DFT results

Compound; Space group; System; Method; Remark; Result; observed
AlGaFe3B3; Cmcm; -; r²SCAN; -; formation energy -0.20 eV per atom; -
Zr3ThTe; I4/mmm; (001) surface plane; r2SCAN+rVV10; -; surface energy 1.22 J/m²; -
NbYN2; R-3m; -; r²SCAN; -; volume 12.3 Å³ per atom; -
PbSnB2O6; R-3; -; HSE; -; calculated band gap 4.91 eV; -
lanarkite (monobasic lead sulfate); -; -; r²SCAN; -; "density 6.95 g/cm³; energy above competing phases -13 meV/atom; cohesive energy 4.37 eV/atom"; density = 6.92 g/cm³ (lanarkite, given as specific gravity)
ordered CoGa0.5Al0.5; Fm-3m; (210) surface plane; learned potential, on a structure that it relaxed and DFT didn't; -; "adsorption energy of H by a learned potential, which relaxed the structure -0.68 eV; adsorption energy of CH3 by a learned potential, which relaxed the structure -0.01 eV; adsorption energy of H less that of CH3 by a learned potential, which relaxed the structure -0.67 eV"; -
InIrCaH6; F-43m; -; GGA-PBEsol; -; "density 5.74 g/cm³; states at Fermi level 0.02 per eV per atom"; -
Ir/Rh/Pt(111) at +2% strain; -; -; RPBE with the computational hydrogen electrode; -; overpotential of oxygen reduction 1.08 V; -
Sn5BeIr6B; P-6; -; r²SCAN; -; formation energy 0.00 eV per atom; -
CdRuCaH6; F-43m; -; r²SCAN; -; formation energy -0.38 eV per atom; -
PtW; Pmma; (011) surface plane; GGA-PBE; -; surface energy 2.45 J/m²; -
Ni2LaSi2; I4/mmm; (103) surface plane; r²SCAN; -; adsorption energy of N by the try's functional -1.26 eV; -
sodium orthotantalate; C2/c; -; r2SCAN+rVV10; -; magnetic moment 0.00 μB per atom; -
SnHfO4; Cmmm; -; r²SCAN; -; electronic permittivity by r2SCAN 4.18; -
AlCo2Si2; P-3m1; -; r²SCAN; -; magnetic moment 0.00 μB per atom; -
PtNiGe; P4/nmm; -; r²SCAN; -; formation energy -0.28 eV per atom; -
titanium on a film of 3 AlP atomic layers on (110)-oriented GaP; -; -; GGA-PBEsol; -; "log10 of the density of mid-gap states 13.07 per eV and cm²; work of separation 2.35 J/m²"; -
Ac3Au2Si2; Immm; (001) surface; r²SCAN; -; surface energy 0.48 J/m²; -
Al2YLaO6; R32; -; r²SCAN; -; "electronic permittivity 4.16; lowest optical vibration at Γ -83 cm⁻¹; highest vibration at Γ, with the longitudinal shift 772 cm⁻¹"; -
PrRh3Ge7; P-421m; -; r²SCAN; 4f moments left out; magnetic moment 0.00 μB per atom; -
LuCs3As2; Immm; (121) surface plane; r2SCAN+rVV10; -; surface energy 0.15 J/m²; -
hexagonal 4H-SiC with Al at a doping level of 10^20.3 cm⁻³ (growth conditions: 1800 °C, anion share 1); -; -; VASP (PBEsol with hybrid band edges); -; "log10 of the holes per cm³ 17.76; acceptor level 0.354 eV; supersaturation 0.323 eV"; -
LuHSe; P-6m2; -; r2SCAN+rVV10; -; "density 9.24 g/cm³; energy above competing phases -110 meV/atom; cohesive energy 4.80 eV/atom"; -
Ni4NdSr2; R-3m; -; r²SCAN; -; volume 24.1 Å³ per atom; -